Computed values

1. ZrGe2/3C-SiC(110) interface: r2SCAN with HSE06 band edges (remark: this method failed its lab check) Schottky barrier Φn 0.69 eV, Schottky barrier Φp 1.53 eV
2. GaAs(110) (F-43m)/GaP(110) (F-43m): r2SCAN+rVV10 ideal work of adhesion 1.91 J m-2, closest approach of atoms across the junction 2.34 Å, interfacial dipole -0.06 eV
3. crystalline HfTaN2 on amorphous Al2O3 with 2 O/nm² between them: r2SCAN with HSE06 band edges (remark: a learned potential made the glass; doubtful) Schottky barrier Φp 2.948 eV
4. Si/Si0.46875Ge0.53125 heterostructure, pseudomorphic on Ge(001): HSE06+SOC ΔEc (Si0.46875Ge0.53125 relative to Si) 0.461 eV, ΔEv (Si relative to Si0.46875Ge0.53125) -0.248 eV, calculated bandgap of Si 0.469 eV, calculated bandgap of Si0.46875Ge0.53125 0.681 eV
5. 2D heterostructure SnS/GeS: HSE06 with r2SCAN's spin-orbit shift calculated bandgap of GeS 2.380 eV, calculated bandgap of SnS 2.126 eV
6. NbC on InP(110): r2SCAN with HSE06 band edges (remark: this method failed a lab check: a barrier's change between two contacts on one III–V crystal; this method failed a lab check: a barrier's change between two nitrides or other such compounds on Si or Ge) Schottky barrier Φn 0.02 eV, Schottky barrier Φp 1.32 eV
7. V3Ge(111) (Pm-3n)/Yb(111) (Fm-3m): r2SCAN+rVV10 ideal work of separation (W_sep) 2.66 J m-2, d_min (film–substrate) 2.85 Å
8. Hg0.1875Cd0.8125S0.75Te0.25/In0.0625Al0.1875Ga0.75Sb heterostructure, pseudomorphic on GaSb(110): HSE06+SOC (remark: this method failed a lab check: barrier for electrons) ΔEc (In0.0625Al0.1875Ga0.75Sb relative to Hg0.1875Cd0.8125S0.75Te0.25) 0.986 eV
9. CuTe(001) (Pmmn)/BaTiO3(100) (Amm2): r2SCAN+rVV10 (remark: this method failed a lab check: work of separation) ideal work of separation (W_sep) 0.42 J m-2
10. Al0.5625Ga0.4375P0.6875Sb0.3125/ZnS0.25Se0.625Te0.125 heterostructure, pseudomorphic on Ge(110): HSE06+SOC (remark: this method failed a lab check: barrier for electrons) ΔEc (ZnS0.25Se0.625Te0.125 relative to Al0.5625Ga0.4375P0.6875Sb0.3125) -0.172 eV
11. Ti2AlC/Ga2AsSb(110) interface: r2SCAN with HSE06 band edges (remark: this method failed a lab check: a barrier's change between two contacts on one III–V crystal; this method failed a lab check: a barrier's change between two nitrides or other such compounds on Si or Ge) Schottky barrier Φn 0.01 eV, Schottky barrier Φp 0.40 eV
12. HfZrO4(10-2) (P2_1) [ferroelectric hafnia (210)] on top of Nb2O5(100) (C2/c): r2SCAN+rVV10 with HSE06 band edges ΔEv (HfZrO4 relative to Nb2O5) 0.68 eV, ΔEc (HfZrO4 relative to Nb2O5) 2.29 eV
13. YIn on BAs(001): DFT-r2SCAN specific interface energy γi -0.76 J m-2
14. H as an interstitial at the interface of NiGe(212) on Ge(001), 1.55×10¹⁴ per cm²: DFT-HSE06 (remark: an idealized interface; the same calculation in r2SCAN failed its lab check) n-type SBH 0.52 eV, SBH for holes 0.22 eV
15. PbSnO3/KTaO3 on PrScO3(001): a dielectric-dependent hybrid+SOC ΔEv (PbSnO3 relative to KTaO3) 0.531 eV, calculated bandgap of PbSnO3 3.028 eV, calculated bandgap of KTaO3 3.677 eV
16. ScS(100) (Fm-3m)/HfMo2(100) (Fd-3m): r2SCAN+rVV10 ideal work of separation (W_sep) 2.86 J m-2, d_min (film–substrate) 2.44 Å, V_CPD -1.00 eV
17. ZnS0.375Se0.625/GaAs0.75P0.25 heterostructure, pseudomorphic on GaAs(110): HSE06+SOC (remark: this method failed a lab check: barrier for electrons) ΔEc (GaAs0.75P0.25 relative to ZnS0.375Se0.625) 0.074 eV
18. CuI(10-10) (P6_3mc)/Te2SO7(010) (Pmn2_1): r2SCAN+rVV10 ideal work of separation (W_sep) 0.10 J m-2, d_min (film–substrate) 2.22 Å, interfacial dipole 0.24 eV
19. HfW2/AlGaN2(10-10) interface: r2SCAN with HSE06 band edges (remark: this method failed its lab check) Schottky barrier Φn 1.64 eV, Schottky barrier Φp 2.55 eV
20. RhTe/GaN(0001) interface: DFT-r2SCAN specific interface energy γi 1.54 J m-2
21. Ti3SiC2/CdS(10-10) interface: DFT-r2SCAN specific interface energy γi -1.55 J m-2
22. InAs0.125Sb0.875/InP0.1875Sb0.8125 on InSb(001): HSE06+SOC (remark: a layer has next to no gap) ΔEc (InP0.1875Sb0.8125 relative to InAs0.125Sb0.875) 0.023 eV, ΔEv (InAs0.125Sb0.875 relative to InP0.1875Sb0.8125) 0.019 eV, calculated bandgap of InAs0.125Sb0.875 -0.097 eV, calculated bandgap of InP0.1875Sb0.8125 -0.054 eV
23. K2Se(110) (Fm-3m)/InS(100) (Pnnm): r2SCAN+rVV10 ideal work of separation (W_sep) 0.39 J m-2, d_min (film–substrate) 2.24 Å, interfacial dipole -2.48 eV
24. Ba2ZnO3(001) (C2/c) on top of BaSrTi2O6(110) (I4mm) [perovskite (100)]: r2SCAN+rVV10 with HSE06 band edges ΔEv (Ba2ZnO3 relative to BaSrTi2O6) -0.43 eV, ΔEc (Ba2ZnO3 relative to BaSrTi2O6) 0.74 eV
25. Ni_Ti substitutional defect at the C54 TiSi2(010)/Si(001) interface, 1.35 x 10^14 cm^-2: DFT-HSE06 (remark: another sort of site lies lower; the contact is strongly strained; an idealized interface; the same calculation in r2SCAN failed its lab check) E(X_Ti, C54-TiSi2 layer 1) − E(X, main interface site) 0.00 eV, energy with respect to the main interfacial site when replacing Si in the first atomic layer of silicon -1.04 eV, relative energy of a dopant substituting for Ti in the 2nd atomic layer of C54 TiSi2 (main interface site = 0) 0.29 eV, impurity energy on the titanium sublattice deep inside the C54-TiSi2 layer, measured from the main interface site 1.49 eV
26. HfO2(010) (Pbca)/SrO(100) (Fm-3m): r2SCAN+rVV10 ideal work of separation (W_sep) 1.57 J m-2, d_min (film–substrate) 2.01 Å, interfacial dipole 3.36 eV
27. a-Al0.9La0.1O1.5 deposited on ML MoTe2: dielectric-dependent PBE0 (remark: a learned potential made the glass; this method failed its lab check) calculated dielectric film band gap (Eg) 7.063 eV
28. MgAl2S4 on antimonene: HSE06 with r2SCAN's spin-orbit shift calculated bandgap of antimonene 1.466 eV, calculated bandgap of MgAl2S4 3.018 eV
29. Pm-3m FeCo(110) on P63mc CdS(10-10): r2SCAN+rVV10 with HSE06 band edges (remark: this method failed a lab check: a barrier's change between two metals on one substrate) Schottky barrier Φn 0.12 eV, Schottky barrier Φp 2.08 eV
30. Ir(111) on Ni2Si(101) (Co2Si structure): r2SCAN+rVV10 (remark: this method failed its lab check) separation work 4.60 J m-2, metal–substrate work of adhesion Wa (not exceeding 2σ_metal) 4.60 J m-2, wetting angle 54 degrees
31. ZrPd3/β-Ga2O3(100) interface: r2SCAN with HSE06 band edges (remark: this method failed its lab check) Schottky barrier Φn 0.39 eV, Schottky barrier Φp 3.79 eV
32. a-Ti0.8B0.2O1.38N0.35 deposited on GaN: r2SCAN with hybrid band edges (remark: a learned potential made the glass) ΔEv (GaN relative to Ti0.8B0.2O1.38N0.35) 0.238 eV